Computed values

- CCHCHCHCO on Rh(111) with 7.9 preadsorbed O atoms per nm², simulation cell of 1.01 nm² in the surface plane: rev-vdW-DF2 (remark: the layer rearranges into a higher form than its reference, and a lower one may exist; the search may have missed a lower arrangement of the layer) shortest interfacial C–Rh bond, adsorbate C to surface Rh 1.94 Å, maximum C–C bond distance in the adsorbate 1.49 Å, longest intra-adsorbate C-H bond length 1.10 Å, C–O bond length in the adsorbate 1.20 Å
- a-InGaO (In:Ga = 1:1), O atom (neighbours Ga at 1.81 Å (which has 4 O), Ga at 1.86 Å (4 O), In at 2.15 Å (6 O); 3.2 Å from the defect) at an O vacancy holding one H (charge +1; as H on metal; the missing O was bonded to 1 In and 2 Ga; nearest metals Ga at 1.7 Å, In at 2.2 Å, Ga at 2.8 Å, In at 3.4 Å and Ga at 3.6 Å): r²SCAN (remark: not checked against measurements; a learned potential made the glass; includes a lasting rearrangement of the glass; without the cell's charged background, about 0.2 eV higher per unit of positive charge; with the core hole its sign may differ) O 1s BE shift (initial state only) vs. mean O BE of the defect-free film 0.36 eV, initial-state chemical shift of the O 1s XPS binding energy from the same atom's defect-free value 0.56 eV
- the aqueous equilibrium [SbCl(OH)3]⁻ + Cl⁻ + H⁺ ⇌ [SbCl2(OH)2]⁻ + H2O: PBE0-D3(BJ)/SMD//B3LYP-D4 with no outer waters and a literature proton hydration energy (remark: not checked against measurements, and ωB97M-V/SMD's mean absolute error on binding constants is 8.1 log units) logarithm of the equilibrium constant (log_10 K) at 25 °C 12.8
- diffusion of the interstitial C along the Σ3 (111)[1-10] symmetric tilt grain boundary in CsCl-type RuAl: r²SCAN (remark: not checked against measurements) migration barrier along [1-10] 1.00 eV, migration barrier along [11-2] 1.00 eV, excess migration barrier over bulk for the easiest direction -0.72 eV, migration barrier in the easiest direction minus the bulk's, plus the segregation energy -0.34 eV
- Ge interstitial in carbon-doped oxide (SiCOH) with CH3:Si = 2:3, q = 0, average of the lowest-energy sites of the cells: r²SCAN (remark: the glass is a bond-switching model) net Bader charge of Ge 1.15 e, total spin moment M_tot 0 μ_B
- MoSi2 [I4/mmm], C11b, tension ∥ [001] plus a constant hydrostatic stress σh = 2 GPa (tensile), other σij relaxed, σ and ε referenced to the state under σh alone: RPBE (remark: not checked against measurements; in r2SCAN an instability sets in before the peak) ideal strength in tension (first peak of the true stress vs. strain curve) 31.7 GPa, engineering strain at the peak of the tensile stress–strain curve 17.5 %
- reaction TiCp2* + H* → Ti(Cp)* + CpH* on Si-terminated C54-TiSi2(111): r2SCAN+rVV10//rev-vdW-DF2 (remark: the same calculation in rev-vdW-DF2 missed its lab check; the saddle is only one stage's, and another may be higher; DFT didn't follow the whole path) activation energy relative to the separately adsorbed reactants 1.76 eV
- Si, Ge-N pair (Ge_Si–N_i), charge 0, spin 1/2, about Cs symmetry, nucleus: Si with 4 Si at 2.36 to 2.45 Å, 5.67 Å from the atom with the most spin: HSE integrated spin magnetization in the atom's Voronoi volume 0.058 electrons, s contribution to the site's PAW-sphere spin magnetisation 0.010 electrons, p-projected spin magnetization within the atom's PAW sphere 0.020 electrons
- C15 Al2Sc [Fd-3m], r2SCAN structure: GGA-PBEsol ρ₀λ product (constant mean free path approximation) 13.9 ×10⁻¹⁶ Ω m²
- wurtzite Al0.75Sc0.25N with compensating vacancies on 4.17% of the cation sites and compensating vacancies on 4.17% of the N sites, stress-free, one quasi-random Al34Sc12N46 cell, uniform polarization reversal through the layered hexagonal structure: HSE06 on r2SCAN+rVV10 geometries calculated electronic band gap (at the transition state) 2.24 eV
- OH-terminated α-cristobalite SiO2(101) with 4.9 single Si-OH groups per nm², band of the umbrella of SiH3 bonded to O (mixed with the O-Si stretch of SiH3 bonded to O; the lower in wavenumber of 2 such; one mode per cell) at the reacting site after the step Hf-O-H* + SiH3(NiPr2) → Hf-O-SiH3* + HNiPr2 (earlier: HfCl4 binds at O-H and loses Cl as HCl, then H2O replaces the grafted group's Cl with OH, releasing HCl (three times)), lateral cell size 1.6 nm²: GGA-PBEsol (remark: not checked against measurements; the product may have lower forms) out-of-plane IR intensity per cell 260 km/mol
- AlSb [F-43m], ISF lying in the (111) plane, free-hole density of 10×10²⁰ /cm³: PBEsol on r2SCAN geometries (remark: not checked against measurements) planar fault energy 18.6 mJ/m²